Calculated properties

[rVV10] ordered Ta0.5Nb0.5S2 (P-6m2, #187), m/n superlattice, m = 1, n = 1: volume = 19.8 A^3/atom